DFT results

- lutetium yttrium oxide LuY7O12 [No. 24]: r2SCAN meta-GGA elastic stiffness C11 225 GPa, elastic stiffness C12 113 GPa, elastic stiffness C13 113 GPa, elastic stiffness C22 226 GPa, elastic stiffness C23 113 GPa, elastic stiffness C33 226 GPa
- manganese palladium sulfide Mn5PdS8 [No. 216]: r2SCAN meta-GGA net spin moment 0.6 μB per atom
- Ta5Nb4In2 [C2/m]: r2SCAN meta-GGA principal EFG component Vzz at the In site 3.88 ×10²¹ V/m², In-site field-gradient asymmetry parameter 0.67, magnitude of CQ(In) 72.4 MHz, highest In NQR frequency 11.6 MHz
- palladium rhodium selenide Pd3RhSe8 [No. 166]: r2SCAN+rVV10 density of electronic states at εF 0.30 per eV per atom
- cesium rubidium manganese chloride CsRb2Mn3Cl9 [No. 166]: r2SCAN+U+rVV10 magnitude of CQ(Rb) 3.33 MHz, highest Rb NQR frequency 1.67 MHz
- intermetallic SrCu2In2 [No. 12]: r2SCAN meta-GGA bulk modulus K 52 GPa
- PuAgRbTeSe2 [No. 11]: r2SCAN+rVV10 unsigned on-site spin magnetic moment (Pu, w/ SOC) 4.17 μB, net spin magnetic moment including spin–orbit interaction 4.04 μB per formula unit
- intermetallic Ba2Zn3InAl4 [No. 115]: r2SCAN meta-GGA L* value 79, a* 3, CIELAB b* -2, C* value in CIELAB color space 4